According to r2SCAN, PuRhBi (F-43m) has a density of 12.38 g/cm³, an energy above competing phases of 9 meV/atom, a cohesive energy of 4.28 eV/atom and a states at Fermi level of 1.04 per eV per atom.
At the r²SCAN+rVV10 level, Ni₅GeTe₂ (I4/mmm) shows a density of 8.10 g/cm³, an energy above competing phases of -18 meV/atom, a cohesive energy of 4.46 eV/atom and a states at Fermi level of 0.49 per eV per atom.
At the r²SCAN+rVV10 level, ThNF (R-3m) shows a density of 9.44 g/cm³, an energy above competing phases of -117 meV/atom and a cohesive energy of 7.19 eV/atom.
At the r2SCAN level, Ca2Rh2Al (Immm) shows a density of 5.09 g/cm³, a cohesive energy of 4.40 eV/atom and a states at Fermi level of 0.424 per eV per atom.